First-principles data

In2 Mg1 Rh3 [P-3m1, #164] | PET-OMAD-S (machine-learned potential) | cell volume per atom 15.7 Å³/atom
Ge2 Si1 Sn1 [R3m, #160], at 2 GPa | rSCAN | density of states within about 0.2 eV of the Fermi energy 0.021 states/eV per atom
O6 Ru1 Sr2 Ti1 [I4/m, #87], at 10 GPa | DFT-HSE06 | calculated band gap 0.00 eV
Nb1 W3 [Immm, #71] | DFT-HSE06 | density of states within about 0.2 eV of the Fermi energy 0.307 states/eV per atom | average Fermi velocity 9.002 10⁵ m/s
B2 Ga1 N1 P2 [P3m1, #156] | DFT (LDA) | cell volume per atom 11.6 Å³/atom
SrCa2PbTe3Se [Pm] | AM05 | ΔEf -1.37 eV per atom
AlMo4 [I4/m] | DFT-HSE06 | calculated band gap 0.00 eV
La1 Nb1 O6 Sr1 Zn1 [P1, #1] | DFT-PBEsol | G_Hill 56.56 GPa | E_Hill 150.9 GPa | VRH Poisson's ratio 0.334 | polycrystalline P-wave velocity 5.985 km s⁻¹ | transverse acoustic velocity vT in polycrystalline form 2.989 km s⁻¹
PtCo4Pd [P2/m] | PET-OMat-S (machine-learned potential) | bulk elastic modulus 195 GPa
In1 Ru6 V4 Zn1 [I4/mmm, #139] | DFT-HSE06 | ΔEf -0.45 eV per atom
Au2 B1 [Pnnm, #58] | DFT-PBEsol | calculated band gap 0.00 eV
As1 In4 N3 [P3m1, #156] | DFT-PBEsol (remark: without LO-TO splitting) | top zone-centre optical mode 530 cm^-1
SrCaNI [P63mc] | DFT-r2SCAN | a-axis lattice constant 3.906 angstrom | lattice parameter c 15.03 angstrom | ρ 4.491 g/cm3 | nearest-neighbor distance averaged over all atoms 2.752 angstrom
TiW3CN3 [P-6m2] | DFT-r2SCAN | density of states within about 0.2 eV of the Fermi energy 0.251 states/eV per atom
In5AlN3P3 [P3m1] | DFT-PBEsol | density of states within about 0.4 eV of the Fermi energy 0.068 states/eV per atom
Ag2 F6 Ga1 Hg1 [C2/m, #12] | DFT-r2SCAN | ΔEf -1.85 eV per atom